At the r²SCAN level, GeHfTi (P4/nmm) (+3% equibiaxial strain in (110)) shows a density of states N(E) averaged over approximately EF ± 0.2 eV of 0.750 states/eV per atom and a direction-averaged in-plane stress σip (positive for tension) of 8.427 GPa. According to LDA, AlC₂RuZr₄ (P6̄m2) (pressurized to 8 GPa) has a density of states N(E) averaged over approximately EF ± 0.2 eV of 0.606 states/eV per atom. According to rVV10, Cr5Co3 (Cmmm) (remark: doubtful) has a density of states N(E) averaged over approximately EF ± 0.2 eV of 1.023 states/eV per atom, a spin polarization around the Fermi energy of 29.71 % and a largest local spin magnetic moment μ_spin of 0.704 μB. At the r²SCAN level, Co₄Ir₃ (Immm) shows a density of states N(E) averaged over approximately EF ± 0.2 eV of 1.121 states/eV per atom, a spin polarization around the Fermi energy of -40.51 % and a largest local spin magnetic moment μ_spin of 2.051 μB. At the HISS level, Sn3Ga (Pm-3m) (on the lattice of Cu3Ga) shows a density of states N(E) averaged over approximately EF ± 0.2 eV of 0.302 states/eV per atom, a C11 of 692.0 GPa, a C12 of 772.8 GPa and a C44 of 195.2 GPa. According to HSE06, Cl₂OW (C2/m) has a density of states N(E) averaged over approximately EF ± 0.2 eV of 0.172 states/eV per atom. According to GGA-PBEsol, Ba2TcO4 (I4/mmm) (on the lattice of Sr2TcO4) has a density of states N(E) averaged over approximately EF ± 0.2 eV of 0.317 states/eV per atom. At the WC level, UCoGa5 (P4/mmm) (+1.5% biaxial strain in the (001) plane) shows a density of states N(E) averaged over approximately EF ± 0.2 eV of 0.640 states/eV per atom.